{"compound": "KLiSe", "space_group": "P4/nmm", "method": "CAM-B3LYP", "calculated band gap [eV]": 6.32}
{"compound": "Ti6TaAl5", "space_group": "P2/m", "method": "GGA-PBEsol", "calculated band gap [eV]": 0.00}
{"compound": "ZnGa2GeO6", "space_group": "P4/mmm", "method": "LAK", "calculated band gap [eV]": 0.00}
{"compound": "LiCuAg2Cl4", "space_group": "Amm2", "method": "DD-RSH-CAM", "calculated band gap [eV]": 4.18}
{"compound": "MnRh", "space_group": "Pm-3m", "system": "120° spiral magnetic order", "method": "AM05", "calculated band gap [eV]": 0.00}
{"compound": "TiNiCo2", "space_group": "P4/mmm", "system": "at 5 GPa", "method": "AM05", "calculated band gap [eV]": 0.00}
{"compound": "RaMoF6", "space_group": "R-3m", "system": "+2% (11-20) biaxial strain, out-of-plane dimension fixed", "method": "GGA-PBEsol", "calculated band gap [eV]": 0.00}
{"compound": "CdHg2ZnTe4", "space_group": "P-4m2", "method": "r2SCAN+rVV10+SOC", "calculated band gap [eV]": 0.16}